{"formula": "In5PSb4", "sg": "Cmmm", "case": "at 2 GPa", "xc": "HSE06", "density of states N(E) averaged over approximately EF ± 0.2 eV [states/eV per atom]": 0.362}
{"formula": "WAs", "sg": "I4_1md", "case": "in the WP lattice", "xc": "LDA+SOC", "density of states N(E) averaged over approximately EF ± 0.2 eV [states/eV per atom]": 0.534, "average Fermi velocity [10⁵ m/s]": 4.585}